Computed values

[BLYP] CoFe6Ni2Pd2Pt (space group Cm) (remark: doubtful: it includes the strain energy of another functional's geometry): mixing enthalpy with respect to Amm2 Fe3PtPdNi and Amm2 Fe3CoPdNi = 4.881 meV per atom